Task: estimate the r2SCAN meta-GGA result for the V_{O}⁰ defect in Cu1 Fe3 O12 Sr4 (space group Im-3m, no. 229) (O-rich limit).
Answer: formation energy 0.2 eV

Task: estimate the r2SCAN meta-GGA result for the V_{N}⁰ defect in N9 Nb2 Ti7 (space group R-3m, no. 166) (N-rich limit).
Answer: formation energy 3.0 eV